DFT results

r2SCAN+rVV10 predicts that the reaction Si-O + HBr → Si-Br + H-O of one molecule with one Si-O bond in amorphous SiO2 of ordinary density, built by bond switching (at one 1.6 Å bond picked as typical, with the attacked Si bonded to 4 O, and the leaving O to 2 Si at an angle of 147° to the bond, at the transition state) (remark: the glass is a bond-switching model; the highest of 3 saddles; the attacked bond doesn't fully break; a higher saddle may lie on the way) has a magnitude of the imaginary frequency with all other glass atoms fixed of 592 1/cm, a Si–O distance (attacked atom to leaving atom) of 1.72 angstrom, a r(Si_attacked–Br_molecule) of 3.54 angstrom, a distance between the Br of the molecule and the transferred H of 2.55 angstrom and a distance between the leaving O and the transferred H of 1.00 angstrom.